DFT results

zinc metaborate (ZnB2O4) (space group I-4, No. 82), temperature: 300, mass of: Zn, mass: 9.0; Boltzmann equation in the hybrid HSE06, with Zn's mass set to 9; relative coherence contribution to the lattice thermal conductivity at room temperature (BTE, HSE06, mass of one element modified): 0.30 %; four-phonon scattering fraction for heat-carrying phonons at room temperature (BTE, HSE06, one element's mass changed): 2.9 %; phonon mean free path at 50% cumulative lattice thermal conductivity at room temperature (BTE, HSE06, one element's mass changed): 108.1 nm; a-axis lattice thermal conductivity at room temperature (BTE, HSE06, atomic mass of one element modified): 63.04 W/(m K); lattice thermal conductivity along the b axis at room temperature from the Boltzmann transport equation in HSE06 with the atomic mass of one element changed: 63.04 W/(m K); c-axis lattice thermal conductivity κ_l at room temperature from Boltzmann transport with the HSE06 hybrid functional and a modified mass for one element: 61.61 W/(m K)